Calculated properties

Q: What does PBEsol give for ZrPdIn2 intermetallic [#123]?
A: The Debye temperature derived from elastic moduli is 281.5 K.

Task: estimate the PBEsol result for sodium lithium telluride (NaLiTe) [#131].
Answer: Debye temperature derived from elastic moduli 206.8 K

When CaWO4 (tetragonal, I41/a) is measured, the Debye temperature is 348.1 K (295 K, from elastic constants, Hill average of measured adiabatic single-crystal elastic constants).
Task: estimate the PBEsol result for calcium tungsten oxide (CaWO4) [#13].
Answer: Debye temperature derived from elastic moduli 332.0 K

Task: estimate the PBEsol result for cesium rubidium indium chloride (CsRb2InCl4) [#10].
Answer: Debye temperature derived from elastic moduli 152.8 K

Q: What does LDA give for YTlGeBr6 [P312]?
A: The Debye temperature derived from elastic moduli is 120.3 K.

Q: What does AM05 give for SnBa6GeO2 [#225]?
A: The Debye temperature derived from elastic moduli is 228.8 K.

Q: What does PBEsol give for Cs3SbS3 [R3m]?
A: The Debye temperature derived from elastic moduli is 106.3 K.

Q: What does r2SCAN give for WRh2Al [P4/mmm]?
A: The Debye temperature derived from elastic moduli is 478.0 K.

Task: estimate the PBEsol result for SrCa3S4 [P4/mmm].
Answer: Debye temperature derived from elastic moduli 419.8 K

Q: What does PBEsol give for magnesium cadmium zinc selenide (Mg2Cd2ZnSe5) [#119]?
A: The Debye temperature derived from elastic moduli is 214.1 K.

Task: estimate the MACE-MPA-0+D3(BJ) (machine-learned potential) result for LuAcO2Se [#12].
Answer: Debye temperature derived from elastic moduli 278.9 K

Task: estimate the SG4 result for francium rubidium hydride (Fr2RbH3) [#139].
Answer: Debye temperature derived from elastic moduli 132.5 K

Q: What does PET-MAD-S 1.6 (machine-learned potential) give for K4H3Br [#47]?
A: The Debye temperature derived from elastic moduli is 256.8 K.

Q: What does GAM give for Ba4P2ClBr [#10]?
A: The Debye temperature derived from elastic moduli is 193.0 K.

Q: What does PBEsol give for NbV3Ni2 intermetallic [#42]?
A: The Debye temperature derived from elastic moduli is 439.3 K.

Q: What does PET-OMat-S (machine-learned potential) give for Sc3Hf2ZrNi6 intermetallic [#12]?
A: The Debye temperature derived from elastic moduli is 289.1 K.

Task: estimate the PBEsol result for NaTlCu2Te2 [P-3m1].
Answer: Debye temperature derived from elastic moduli 185.8 K

Q: What does PBEsol give for Na2LiRhH6 [P-3m1]?
A: The Debye temperature derived from elastic moduli is 356.6 K.

Task: estimate the HISS result for Pd2RhAl intermetallic [#123].
Answer: Debye temperature derived from elastic moduli 343.9 K

Q: What does BLYP give for CdPb3S4 [Pm-3m]?
A: The Debye temperature derived from elastic moduli is 223.5 K.

In experiments on AgInSe2 (chalcopyrite, I-42d), the Debye temperature is 138 K (single crystal).
Task: estimate the PET-OMat-S (machine-learned potential) result for silver indium selenide (AgInSe2) [#156].
Answer: Debye temperature derived from elastic moduli 160.9 K

Task: estimate the PBEsol result for KLuO2 [P63/mmc].
Answer: Debye temperature derived from elastic moduli 385.9 K

Q: What does PBEsol give for MgCdZn2O4 [P-42m]?
A: The Debye temperature derived from elastic moduli is 353.3 K.

Task: estimate the PBEsol result for Li2CaPbBr6 [R3].
Answer: Debye temperature derived from elastic moduli 161.0 K

Q: What does GFN1-xTB (tight binding) give for PbSi3Ge4 [#6]?
A: The Debye temperature derived from elastic moduli is 275.8 K.

Task: estimate the HSE06 result for Rb6H4IBr [#12].
Answer: Debye temperature derived from elastic moduli 152.8 K

Task: estimate the PBEsol result for AgTaS3 [Cmcm].
Answer: Debye temperature derived from elastic moduli 301.3 K

Q: What does PBEsol give for Mo2PtRh intermetallic [#123]?
A: The Debye temperature derived from elastic moduli is 470.6 K.

Task: estimate the PET-OMAD-S+D3(BJ) (machine-learned potential) result for Ga2Al4Sb3As3 [Pmm2].
Answer: Debye temperature derived from elastic moduli 293.7 K

Q: What does PBEsol give for magnesium zinc oxide (Mg3Zn2O5) [#12]?
A: The Debye temperature derived from elastic moduli is 695.4 K.

When NbB2 (P6/mmm) is measured, the Debye temperature is 720 K (300 K).
Task: estimate the PBEsol result for AlB2-type NbB2 [P6/mmm].
Answer: Debye temperature derived from elastic moduli 889.4 K

Q: What does PBEsol give for PtCs2I2Br2 [#25]?
A: The Debye temperature derived from elastic moduli is 100.3 K.